{"formula": "Mg2NiIrAs2", "sg": "Ibam", "xc": "DFT (r2SCAN)", "electrons per atom (filled shells, Ni 3d)": 8.9, "band centre from the Fermi level (filled shells, Ni 3d) [eV]": -2.19, "electrons per atom (filled shells, Ir 5d)": 8.2, "band centre from the Fermi level (filled shells, Ir 5d) [eV]": -3.33, "electrons per atom (filled shells, As 4s)": 1.7, "band centre from the Fermi level (filled shells, As 4s) [eV]": -12.20}
{"formula": "hexagonal AmCu₂", "sg": "No. 191", "xc": "DFT (r2SCAN)", "electrons per atom (filled shells, Am 6d)": 2.2, "band centre from the Fermi level (filled shells, Am 6d) [eV]": -2.68, "electrons per atom (filled shells, Am 5f)": 6.7, "band centre from the Fermi level (filled shells, Am 5f) [eV]": -0.57, "electrons per atom (filled shells, Cu 3d)": 9.7, "band centre from the Fermi level (filled shells, Cu 3d) [eV]": -3.14}
{"formula": "Na2InGaF6", "sg": "R3", "xc": "DFT (r2SCAN)", "electrons per atom (filled shells, Ga 4p)": 0.6, "band centre from the valence band top (filled shells, Ga 4p) [eV]": -5.23, "electrons per atom (filled shells, F 2p)": 5.6, "band centre from the valence band top (filled shells, F 2p) [eV]": -3.90}
{"formula": "tetragonal K₃Mg₂F₇", "sg": "No. 139", "xc": "DFT (r2SCAN)", "electrons per atom (filled shells, K 3p)": 6.0, "band centre from the valence band top (filled shells, K 3p) [eV]": -9.42, "electrons per atom (filled shells, F 2p)": 5.8, "band centre from the valence band top (filled shells, F 2p) [eV]": -1.06}
{"formula": "triclinic NaTlHg₂Cl₈", "sg": "No. 2", "xc": "r2SCAN+rVV10", "electrons per atom (filled shells, Tl 6s)": 1.1, "band centre from the valence band top (filled shells, Tl 6s) [eV]": -5.86, "electrons per atom (filled shells, Tl 6p)": 1.3, "electrons per atom (filled shells, Hg 5d)": 9.9, "band centre from the valence band top (filled shells, Hg 5d) [eV]": -5.28, "electrons per atom (filled shells, Cl 3p)": 5.5}
{"formula": "Sr2NiZn3Ga4", "sg": "P-4m2", "xc": "DFT (r2SCAN)", "electrons per atom (filled shells, Ga 4p)": 2.9, "band centre from the Fermi level (filled shells, Ga 4p) [eV]": -2.50}
{"formula": "Ca3Ir2Zn9", "sg": "Immm", "xc": "DFT (r2SCAN)", "electrons per atom (filled shells, Ir 5d)": 8.6, "band centre from the Fermi level (filled shells, Ir 5d) [eV]": -2.39, "electrons per atom (filled shells, Zn 3d)": 10, "band centre from the Fermi level (filled shells, Zn 3d) [eV]": -7.44}
{"formula": "triclinic C₁₉H₁₅ClN₂O", "sg": "No. 2", "xc": "r2SCAN+rVV10", "electrons per atom (filled shells, N 2p)": 3.8, "band centre from the valence band top (filled shells, N 2p) [eV]": -5.43, "electrons per atom (filled shells, Cl 3p)": 5.1, "band centre from the valence band top (filled shells, Cl 3p) [eV]": -3.96}
{"formula": "hexagonal Cs₅LiBi₂", "sg": "No. 194", "xc": "r2SCAN+rVV10", "electrons per atom (filled shells, Cs 5p)": 6.0, "band centre from the valence band top (filled shells, Cs 5p) [eV]": -9.97, "electrons per atom (filled shells, Bi 6s)": 1.8, "band centre from the valence band top (filled shells, Bi 6s) [eV]": -9.09, "electrons per atom (filled shells, Bi 6p)": 4.7, "band centre from the valence band top (filled shells, Bi 6p) [eV]": -0.52}
{"formula": "Sc2ZrZn8", "sg": "Immm", "xc": "DFT (r2SCAN)", "electrons per atom (filled shells, Sc 3d)": 2.4, "band centre from the Fermi level (filled shells, Sc 3d) [eV]": -1.78, "electrons per atom (filled shells, Zr 4d)": 3.7, "band centre from the Fermi level (filled shells, Zr 4d) [eV]": -1.64, "electrons per atom (filled shells, Zn 3d)": 9.9, "band centre from the Fermi level (filled shells, Zn 3d) [eV]": -7.53}
{"formula": "tetragonal YbFe₂Si₂", "sg": "No. 139", "xc": "DFT (r2SCAN)", "electrons per atom (filled shells, Yb 5d)": 2.3, "band centre from the Fermi level (filled shells, Yb 5d) [eV]": -3.87, "electrons per atom (filled shells, Yb 4f)": 13.5, "band centre from the Fermi level (filled shells, Yb 4f) [eV]": -0.72, "electrons per atom (filled shells, Fe 3d)": 6.8, "band centre from the Fermi level (filled shells, Fe 3d) [eV]": -2.59}
{"formula": "CsCl-type LaHg", "xc": "DFT (r2SCAN)", "electrons per atom (filled shells, La 5d)": 2.5, "band centre from the Fermi level (filled shells, La 5d) [eV]": -1.65, "electrons per atom (filled shells, La 4f)": 0.2, "band centre from the Fermi level (filled shells, La 4f) [eV]": -1.26, "electrons per atom (filled shells, Hg 5d)": 9.8, "band centre from the Fermi level (filled shells, Hg 5d) [eV]": -7.61}
{"formula": "tetragonal MnPt₅Ag₂", "sg": "No. 139", "xc": "DFT (r2SCAN)", "electrons per atom (filled shells, Mn 3d)": 5.5, "band centre from the Fermi level (filled shells, Mn 3d) [eV]": -2.89, "electrons per atom (filled shells, Pt 5d)": 9.1, "band centre from the Fermi level (filled shells, Pt 5d) [eV]": -3.13, "electrons per atom (filled shells, Ag 4d)": 9.8, "band centre from the Fermi level (filled shells, Ag 4d) [eV]": -4.47}
{"formula": "Ni6GaSe2", "sg": "I4mm", "xc": "DFT (r2SCAN)", "electrons per atom (filled shells, Se 4p)": 4.5, "band centre from the Fermi level (filled shells, Se 4p) [eV]": -5.17}
{"formula": "tetragonal MgPt₇In₂P₂", "sg": "No. 139", "xc": "DFT (r2SCAN)", "electrons per atom (filled shells, P 3p)": 3.4, "band centre from the Fermi level (filled shells, P 3p) [eV]": -5.04}
{"formula": "La2MgTiO6", "sg": "C2/m", "xc": "DFT (r2SCAN)", "electrons per atom (filled shells, La 5d)": 1.1, "band centre from the valence band top (filled shells, La 5d) [eV]": -2.43, "electrons per atom (filled shells, La 4f)": 0.2, "band centre from the valence band top (filled shells, La 4f) [eV]": -1.50, "electrons per atom (filled shells, Ti 3d)": 1.9, "band centre from the valence band top (filled shells, Ti 3d) [eV]": -2.90}